formula	space group	theory	computed E_gap [eV]
LiTeBr4	Cccm	hybrid DFT (HSE06)	0.0
BaBi3	C2/m	DFT (r2SCAN)	0.0